First-principles data

When CaHI2 (#12) is calculated with r2SCAN+rVV10 shifted to the HSE06 gap, the refractive index at 589 nm (nearly perpendicular to the bc plane) is 1.88, the refractive index at 589 nm (along b) is 1.92 and the refractive index at 589 nm (at 7° from c) is 1.93.

We ran r2SCAN+rVV10 shifted to the HSE06 gap on Cs2CaCdBi2 (#115) and found that its refractive index at 589 nm (across c) is 3.73 and its refractive index at 589 nm (along c) is 3.68.